r²SCAN+rVV10 run on CaZnSe2 (No. 115) finished: volume per atom = 28.1 Å³/atom
r²SCAN+rVV10 run on Ta3MoS8 (No. 160) finished: volume per atom = 19.1 Å³/atom